crystal, symmetry, system, method, remark, result, measured
Fe1 O3 Rh1, P63/mmc, -, PBE0, -, magnetic moment 0.00 μ_B/atom, -
In2 Pt1 Te5, R3m, -, r²SCAN+rVV10, -, magnetic moment 0.00 μ_B/atom, -
C1 N3 Ta1, C2/m, -, r²SCAN+rVV10, -, magnetic moment 0.00 μ_B/atom, -
cupric oxide (CuO), P42/m, -, r²SCAN+U, -, heat of formation -0.77 eV atom⁻¹, "CuO (tenorite, C2/c): formation enthalpy = -165.3 kJ/mol (298 K)"
MgSe, F-43m, -, DD-RSH-CAM with spin-orbit coupling, -, theoretical difference between the lowest direct and fundamental band gaps (E_dir − E_g) in DD-RSH-CAM 0.00 eV, -
Ga9 H4 Mn1 O24 Rb10, P1, -, r²SCAN+rVV10, -, bulk elastic modulus 42 GPa, -
O6 Sc3 V1(0001) surface, R-3, -, r²SCAN, may be polar, surface energy γ 1.50 J m-2, -
Mo1 Ni2 P3 Zn1, Pm, -, "PET-MAD, harmonic, on a structure that the potential relaxed and DFT didn't", -, "lowest zone-center optical phonon frequency (MLIP, imaginary shown as negative) 20 cm^-1; highest Γ-point phonon frequency without LO-TO splitting (machine-learning potential) 402 cm^-1; lowest vibrational wavenumber among modes that double the unit cell (machine-learned force field, negative when imaginary) -29 cm^-1; wavenumber of the largest imaginary mode from a machine-learned force field (written as negative, 0 if absent) -29 cm^-1; phonon ω_max (MLIP) 404 cm^-1", -
Mg3 O5 Se1, P21/c, -, r²SCAN+rVV10, -, magnetic moment 0.00 μ_B/atom, -
Bi1 Mn2 O12 Sr3 Ti2, Cc, -, r²SCAN, -, atomic volume 11.7 Å³ per atom, -
Mo1 O4 Sc1, Pbcn, -, r²SCAN+U, -, shear modulus 85 GPa; Young's modulus 221 GPa, -
Ni5 Pt6, P1, -, r²SCAN, -, density 16.38 g/cm3; energy relative to the most stable decomposition products 48 meV per atom; cohesion energy 5.30 eV atom⁻¹; Fermi-level density of states 0.79 per eV per atom, -
copper zirconate (CuZrO3), P-1, -, r²SCAN, -, heat of formation -2.52 eV atom⁻¹, -
Co1 Ni3, P63/mmc, "double counting: fixed, bands: r2scan, kelvin: 600", "r²SCAN+DMFT at 600 K with a fixed double counting, paramagnetic", -, DMFT spectral gap in the paramagnetic state 0.0 eV, -
Fe8Ti3O18, Cm, -, r²SCAN+U, -, magnetic moment 0.00 μ_B/atom, -
N1 Zn2, Ia-3, -, r²SCAN, -, density 6.38 g/cm3; energy relative to the most stable decomposition products 175 meV per atom; cohesion energy 2.43 eV atom⁻¹; Fermi-level density of states 0.15 per eV per atom, -
YBiIrO5, P-1, -, HSE06+D3, -, theoretical E_gap 0.98 eV, -
Mn2Ir, Cmcm, -, r²SCAN, -, magnetic moment 0.00 μ_B/atom, -
B1 Bi1 Ni1, C2/m, -, r²SCAN+rVV10, -, atomic volume 16.8 Å³ per atom, -
Ni3FeGaTcO8, R3m, -, r²SCAN+U, -, density 5.96 g/cm3, -
Cl2 Li5 P1 S4, Amm2, -, HSE06, -, theoretical smallest direct gap 3.96 eV, -
vanadium monoxide (VO), Cmcm, -, HSE06, -, theoretical E_gap 3.27 eV, -
Al2 B1 Ga1 N4, Pc, -, r²SCAN, -, heat of formation -1.17 eV atom⁻¹, -
Ba4Fe6O13, I-43m, -, r²SCAN+U, -, atomic volume 19.4 Å³ per atom, -